DFT results

crystal & symmetry & system & functional & remark & result \\
\hline
La2Te5 & Cmcm & r2SCAN structure, axes a < c < b & HSE06 & without dispersion, so weakly bound layers or chains may lie too far apart & G/A (ballistic) across (001) 0.418 ×10¹⁵ S/m²; G/A (ballistic) across (100) 0.417 ×10¹⁵ S/m²; G/A (ballistic) across (010) 0.00256 ×10¹⁵ S/m²; G/A (ballistic) across (110) 0.416 ×10¹⁵ S/m²; G/A (ballistic) across (101) 0.346 ×10¹⁵ S/m²; G/A (ballistic) across (011) 0.416 ×10¹⁵ S/m² \\
hexagonal SrAu$_5$ & P6/mmm & - & TASK & not checked against measurements & G/A (ballistic) across (0001) 0.742 ×10¹⁵ S/m²; G/A (ballistic) across (10$\bar{1}$0) 0.506 ×10¹⁵ S/m²; G/A (ballistic) across (11$\bar{2}$0) 0.526 ×10¹⁵ S/m²; G/A (ballistic) across (10$\bar{1}$1) 0.688 ×10¹⁵ S/m²; mean ballistic G/A, averaged over all planes 0.616 ×10¹⁵ S/m² \\
AgAuZn2 & Fm-3m & r2SCAN structure & r²SCAN & - & G/A (ballistic) across (001) 0.883 ×10¹⁵ S/m²; G/A (ballistic) across (110) 0.863 ×10¹⁵ S/m²; G/A (ballistic) across (111) 0.895 ×10¹⁵ S/m² \\
orthorhombic Pd$_5$In$_3$ & Pbam & r2SCAN structure, axes c < a < b & LAK & - & G/A (ballistic) across (001) 0.512 ×10¹⁵ S/m²; G/A (ballistic) across (100) 0.477 ×10¹⁵ S/m²; G/A (ballistic) across (010) 0.484 ×10¹⁵ S/m²; G/A (ballistic) across (110) 0.461 ×10¹⁵ S/m²; G/A (ballistic) across (101) 0.498 ×10¹⁵ S/m²; G/A (ballistic) across (011) 0.515 ×10¹⁵ S/m² \\
hexagonal niobium(II) sulfide & P$\bar{6}$m2 & - & PBEsol & not checked against measurements & G/A (ballistic) across (0001) 1.11 ×10¹⁵ S/m²; G/A (ballistic) across (10$\bar{1}$0) 0.843 ×10¹⁵ S/m²; G/A (ballistic) across (11$\bar{2}$0) 0.848 ×10¹⁵ S/m²; G/A (ballistic) across (10$\bar{1}$1) 0.974 ×10¹⁵ S/m²; mean ballistic G/A, averaged over all planes 0.943 ×10¹⁵ S/m² \\
theta-CuAl2 & I4/mcm & - & RPBE & not checked against measurements & G/A (ballistic) across (001) 1.14 ×10¹⁵ S/m²; G/A (ballistic) across (100) 0.953 ×10¹⁵ S/m²; G/A (ballistic) across (110) 0.903 ×10¹⁵ S/m²; G/A (ballistic) across (101) 1.01 ×10¹⁵ S/m²; G/A (ballistic) across (111) 1.00 ×10¹⁵ S/m²; mean ballistic G/A, averaged over all planes 0.988 ×10¹⁵ S/m² \\
orthorhombic HfAu$_3$ & Pmmn & r2SCAN structure, axes a < c < b & PBEsol & - & G/A (ballistic) across (111) 0.509 ×10¹⁵ S/m² \\
orthorhombic La$_2$Zn$_3$Ge$_6$ & Cmcm & r2SCAN structure, axes c < a < b & HSE06 & - & G/A (ballistic) across (001) 0.176 ×10¹⁵ S/m²; G/A (ballistic) across (100) 0.175 ×10¹⁵ S/m²; G/A (ballistic) across (010) 0.0988 ×10¹⁵ S/m²; G/A (ballistic) across (110) 0.173 ×10¹⁵ S/m²; G/A (ballistic) across (101) 0.189 ×10¹⁵ S/m²; G/A (ballistic) across (011) 0.173 ×10¹⁵ S/m² \\
orthorhombic Ca$_3$Tl$_5$ & Cmcm & r2SCAN structure, axes b < a < c & LAK & - & G/A (ballistic) across (111) 0.281 ×10¹⁵ S/m² \\
rhombohedral distrontium nitride & R$\bar{3}$m & r2SCAN structure & r2SCAN + SOC & without dispersion, so weakly bound layers or chains may lie too far apart & G/A (ballistic) across (0001) 0.0732 ×10¹⁵ S/m²; G/A (ballistic) across (10$\bar{1}$0) 0.249 ×10¹⁵ S/m²; G/A (ballistic) across (11$\bar{2}$0) 0.250 ×10¹⁵ S/m²; G/A (ballistic) across (10$\bar{1}$1) 0.247 ×10¹⁵ S/m² \\
orthorhombic BaAu & Pnma & r2SCAN structure, axes b < c < a & LAK & - & G/A (ballistic) across (111) 0.291 ×10¹⁵ S/m² \\
B2 LuZn & - & r2SCAN structure & PBEsol & - & G/A (ballistic) across (001) 0.678 ×10¹⁵ S/m²; G/A (ballistic) across (110) 0.736 ×10¹⁵ S/m²; G/A (ballistic) across (111) 0.724 ×10¹⁵ S/m² \\